r2SCAN+rVV10 run on AlB7P8 in Fmm2 finished: calculated lowest direct bandgap = 0.925 eV